Crystal & System & Theory & Remark & Defect level (+2/0) measured from the valence band edge of monoclinic HfO$_{2}$ [eV] & Defect level (0/-2) measured from the valence band edge of monoclinic HfO$_{2}$ [eV] \\
\hline
V_O + 2 H near the m-HfO$_{2}$(001)/a-SiO$_{2}$ interface & distance to interface 1 = 2.5 Å, in m-HfO$_{2}$ & DFT (r2SCAN) & one site in one model; the same calculation in HSE06 missed its lab check & 2.83 & 4.42 \\